DFT results

LDA predicts that NbPtS<sub>2</sub>TeSe (P1, no. 1) (P1 atomic arrangement with 60% mixed pairs) (remark: doubtful: it includes the strain energy of another functional's geometry) has a ΔE relative to the P1 ordered structure (80% unlike pairs) of 2.280 meV per atom.